Simulation summary

r²SCAN+rVV10 predicts that the etch step SF6(g) → 3 F (each on 1 Ru) + SF3 (near the surface, with no covalent bond to it), where the SF3 is held as a cation (SF6 breaking its S-F bond) on clean Ru(0001) surface (1.01 nm² cell) has a Bader charge on the reacting Ru atom in the transition state of 0.05 e, a Bader charge on the reacting S atom in the transition state of 3.48 e and a Bader charge on the reacting F atom in the transition state of -0.62 e.